When a substitutional Ag impurity in silicon (charge -1, spin 1, about C3v symmetry, nucleus: Si with 4 Si at 2.36 Å, 5.94 Å from the atom with the most spin, mean of 6 alike) is calculated with DD-PBE0 on HSE06 geometries (remark: the ground state is unsure), the net spin on the atom (in its Voronoi cell) is 0.034 electrons.